Calculations on a Cd-on-Al substitution (CdAl) in monoclinic ordered Sc0.125Al0.875N (Cm, monoclinic) (ordered alloy, Wyckoff position 2a, coordinated by 4 N at an average distance of 1.91 Å) with hybrid DFT (HSE06) (remark: this charge state isn't settled) yield a closest cadmium–nitrogen distance, charge state +1 of 2.14 Å and a Δr(Cd) from the lattice site, q = +1 of 0.15 Å.